DFT results

a-InGaZnO4 (cooling rate 270 K/ps), Ga atom (bonded to 4 O; 3.59 Å from the defect) at an O vacancy holding one H (charge +1; as H on metal; the missing O was bonded to 2 In and 1 Ga; nearest metals Ga at 1.5 Å, In at 2.2 Å, In at 2.7 Å, Ga at 3.5 Å and Ga at 3.6 Å) / DFT-r2SCAN (remark: not checked against measurements; a learned potential made the glass; without the cell's charged background, about 0.2 eV higher per unit of positive charge; with the core hole its sign may differ) / initial-state Ga 1s core-level binding energy shift relative to the Ga average in the defect-free film 0.18 eV / defect-induced initial-state shift in the Ga 1s binding energy of the same atom -0.07 eV